r²SCAN+D4 predicts that HfMoO4(SeO3) (space group P1) has a barrier to sliding of 6.57 meV/Å² and a barrier to sliding, at the harder gap if there are two of 6.57 meV/Å².

r²SCAN+rVV10 predicts that NbSe2ICl (space group P-1) has a barrier to sliding of 3.04 meV/Å² and a barrier to sliding, at the harder gap if there are two of 3.04 meV/Å².

r²SCAN+rVV10 gives GeNBr (space group Pca21) a barrier to sliding of 3.93 meV/Å² and a barrier to sliding, at the harder gap if there are two of 3.93 meV/Å².

r²SCAN+D4 predicts that As2TeSeS (space group P1) has a barrier to sliding of 2.82 meV/Å² and a barrier to sliding, at the harder gap if there are two of 2.82 meV/Å².